With hybrid DFT (HSE06), we obtain for Pb4TeS3 in Pm-3m (remark: doubtful: it includes the strain energy of another functional's geometry) an energy of mixing ΔE_mix (reference states: PbS and PbTe, both in space group Fm3̄m) of 79.00 meV per atom.